1. undercoordinated As with two Ga neighbours and one As neighbour near the Al2O3/GaAs(001) interface with an As-terminated GaAs, 1.6 Å into the GaAs from interface 2, the lower As-terminated (001) face of GaAs against Al2O3, total charge 0, reaction: among the atoms of As-H + HF, a step that breaks As-H, As-H, Ga-As and Al-F and forms As-As, As-H, Ga-H, Al-F, O-Al and Al-F: RPBE (remark: one path at one site in one model; an end point may not be fully relaxed; the path dips below its start; not checked against measurements) reaction energy ΔE_r (E_FS − E_IS) 0.51 eV
2. unsaturated bond on a Ga atom bonded to three N atoms, close to the interface of SiO2 on GaN(1-100), 0.7 Å into the GaN from interface 2, total charge 0, reaction: Ga• + HF → Ga-F + H: r²SCAN (remark: one path at one site in one model; an end point may not be fully relaxed; not checked against measurements) reaction energy ΔE_r (E_FS − E_IS) 0.78 eV